Computed values

Crystal & Symmetry & System & Theory & Remark & Reciprocal of the direction-averaged inverse hole effective mass [mₑ] \\
\hline
CS2 & Cmce & at 0.5 GPa & rev-vdW-DF2 & doubtful & 0.991 \\